At the ωB97X-D3(BJ) level, gaseous WH2F (name: fluorodihydridotungsten) shows a zero-point energy of 0.375 eV.
According to ωB97X-D3(BJ), gaseous CoHF2⁺ (quartet, rearranged, cation of: difluorohydridocobalt) has a zero-point energy of 0.345 eV.